Computed values

Li$_2$MgH$_4$ (Fd-3m, No. 227) was studied in a learned potential, on a structure that the potential relaxed and DFT didn't, where its V$_{MLIP}$ (MLIP-relaxed geometry, not DFT-relaxed) equals 9.38 Å3/atom, its energy of formation ΔE$_f$ from a machine-learned interatomic potential at the geometry optimized with that potential rather than DFT equals -0.353 eV per atom and its MLIP energy above competing phases (MLIP-relaxed structure, no DFT relaxation) equals 32 meV per atom.
MgZr6CdAl2 (Cmmm) was studied in a learned potential, on a structure that the potential relaxed and DFT didn't, where its V$_{MLIP}$ (MLIP-relaxed geometry, not DFT-relaxed) equals 20.74 Å3/atom, its energy of formation ΔE$_f$ from a machine-learned interatomic potential at the geometry optimized with that potential rather than DFT equals -0.238 eV per atom and its MLIP energy above competing phases (MLIP-relaxed structure, no DFT relaxation) equals 33 meV per atom.